First-principles data

vdW-DF-cx predicts that RbKO (F$\bar{4}$3m) has a calculated minimum direct energy gap of 2.554 eV.